Computed values

| crystal | case | functional | remark | result |
|---|---|---|---|---|
| amorphous SiOₓ with x = 1.75 (modelled as Si40O70) | reaction Si-O + HF → Si-F + H-O of one molecule with one Si-O bond, at one 1.63 Å bond picked for a low product, with the attacked Si bonded to 4 O, and the leaving O to 2 Si at an angle of 139° to the bond | r²SCAN on r²SCAN+rVV10 geometries | not checked against measurements; the glass is a bond-switching model | energy of the molecule beside the bond before it reacts (relative to the free gas and the empty glass) -0.34 eV |
| formation of [Zr(CO3)(OH)2(H2O)3] from [Zr(OH)4(H2O)2], HCO3⁻ and H⁺ in aqueous solution with release of H2O | ligand, in any protonation state: carbonate | ωB97M-V/SMD//B3LYP-D4 with 12 explicit outer waters plus a DLPNO-CCSD(T) correction found without them | not checked against measurements, and ωB97M-V/SMD's mean absolute error on binding constants is 1.8 log units | log10 of the equilibrium constant at 25 °C 15.4 |